First-principles data

- TaPaO5 (C2/c), hydrogen at an interstitial site (H_i): the study of a defect (r2SCAN, against HSE06's band edges, with one trapped carrier's self-interaction removed) ΔHf of the defect at EF = E_VBM + Eg/2 in its most favorable growth limit -0.01 eV
- ZnPt7Ge2 (I4/mmm), (001) surface: RPBE (remark: on the first side of (001), next to Pt) Ea(H2(g) dissociative adsorption, RPBE) 0.49 eV, DFT-RPBE transition state energy for dissociative chemisorption of H2 0.49 eV, RPBE dissociative adsorption energy of H2 (adjacent fragments) -0.46 eV
- SnMg2GeN4 (Pc): r2SCAN+rVV10 formation energy per atom -0.67 eV/atom
- NbCaO4 (Imma): HSE06 theoretical minimum direct band gap 3.04 eV, crystallographic density Dx 4.38 g/cm^3, formation energy with respect to competing phases 143 meV/atom
- Pd9Si2 (Pnma): r²SCAN H adsorption energy (r2SCAN) -0.55 eV, S adsorption energy (r2SCAN) -1.997 eV, r²SCAN adsorption energy difference ΔE_H* − ΔE_S* 1.45 eV
- calcium magnesium oxide (Pmmn): r2SCAN+rVV10 bulk elastic modulus 138 GPa
- double perovskite barium indium niobate, ion: Cu, by: interstitial, directions: 1: a learned potential (on structures that it relaxed and DFT didn't) MLFF-predicted migration energy Em of Cu_i along the easiest route 0.99 eV
- NpHg2O4 (C2/c): r2SCAN+rVV10 largest local moment 0.96 μB, saturation magnetisation μ_0M_s 0.00 T, FM stabilisation energy against the most favourable competing order -7 meV per magnetic atom
- WPb3O6 (P21/c): HSE06+D3 magnetization M 0.00 Bohr magnetons per atom
- Sc2CdS4 (Fd-3m): r2SCAN+rVV10 crystallographic density Dx 3.55 g/cm^3, formation energy with respect to competing phases -22 meV/atom, cohesive energy 4.98 eV/atom
- chalcopyrite SnBeP2, (100) surface: r2SCAN+rVV10 valence band maximum below the vacuum level 5.51 eV
- TiZr3N4 (R-3m), boron at an interstitial site (B_i): r²SCAN ΔV on adding one B atom 8.8 Å3, change in total cell magnetisation on addition of one boron atom 0.00 μB
- Au2Y3 (P4/mbm): r²SCAN magnetization M 0.00 Bohr magnetons per atom
- cristobalite-type BAsO4 (I-4): G0W0 from r2SCAN theoretical Eg^G₀W₀ 8.30 eV
- Rh3Cr (Pm-3m): r²SCAN bulk elastic modulus 241 GPa
- Sn3Tl2Au (P-3m1): r²SCAN crystallographic density Dx 9.44 g/cm^3, formation energy with respect to competing phases 111 meV/atom, cohesive energy 2.83 eV/atom, density of states at the Fermi energy 0.42 per eV per atom